Calculated properties

Crystal  Case  Method  Remark  ΔG° at 25 °C [kJ mol⁻¹]
aqueous conversion of [Cu(C6H5O)(H2O)2] (T-shaped, singlet, ligand bound by 1 phenolic O) to [Cu(C6H5O)(H2O)] (linear, singlet, ligand bound by 1 phenolic O)  balanced by liquid water; ligand, in any protonation state: phenolate  ωB97M-V/SMD//B3LYP-D4 with 12 explicit outer waters and a learned potential's vibrations  not checked against measurements; unsure by about 10 kJ/mol  1.0